Computed values

Crystal  Space group  System  Method  Remark  Result
alpha-quartz silica  -  O–Hf complex (Oᵢ–Hf_Si), charge -1, spin 1/2, about C1 symmetry, nucleus: O with 1 Si at 1.68 Å and 1 Hf at 2.05 Å, part of the defect, 2.05 Å from the atom with the most spin  r²SCAN on HSE06 geometries  -  ¹⁷O quadrupolar coupling constant C_Q -5.03 MHz; net spin within the atom's Voronoi cell 0.437 electrons
C adatom overlayer on Al/Rh-terminated RhAl(110)  -  1.01 nm² cell  rev-vdW-DF2  not checked against measurements  E_form per adsorbate (mean, 1.0 nm⁻², reference states CH₄(g), H₂(g)) 2.84 eV; E_form per adsorbate (mean, 4.0 nm⁻², reference states CH₄(g), H₂(g)) 2.97 eV; E_form per adsorbate (mean, 5.9 nm⁻², reference states CH₄(g), H₂(g)) 3.20 eV
clean monoclinic HfO₂(001) surface  -  O atom (in C2H3O; bonded to C, and to Hf of the surface) of reacted acetic acid (split into C2H3O (on Hf and O) and OH (on Hf)), coverage 0.95 per nm²  HSE06 ΔSCF on r²SCAN+rVV10 geometries  not checked against measurements; the surface is metastable, as it has a lower form; other products may be lower  ΔBE(O 1s) vs. O bonded to C in AcOH(g) -0.07 eV
bixbyite indium(III) oxide  Ia3̄, no. 206  Fe-for-In substitution, S6-symmetric In site, charge +2, 3 unpaired electrons  DFT-r2SCAN  -  radial distance R of the 6 nearest O atoms from Fe 1.91 angstrom; spring constant along the Fe–O axis for each of the 6 nearest O atoms 3.2 eV/Å²